Computed values

trigonal HfTi2CN2 (space group #156), +2% biaxial strain in (0001), no Poisson relaxation | SevenNet-l3i5 (machine-learned potential) | strain energy per atom: 15.65 meV/atom | mean in-plane stress (negative in compression): 11.41 GPa
tetragonal PbZrBa2O6 (space group #123), uniaxial strain ∥ [001]: +2% | DFT-PBEsol (remark: doubtful) | hole effective mass m_h* harmonically averaged over directions: 0.852 m₀
ZrO2 (space group P42/nmc) | DFT-PBE | calculated direct band gap: 4.157 eV [experiment: ZrO2 (tetragonal, P42/nmc): smallest direct gap 5.87 eV (film, nanostructure, 5 nm layers in Al2O3 nanolaminate, Al2O3 absorption subtracted, optical transmission and reflection)]
BiSb5S9, two-dimensional crystal | PBE0@PBE | calculated bandgap energy: 1.7 eV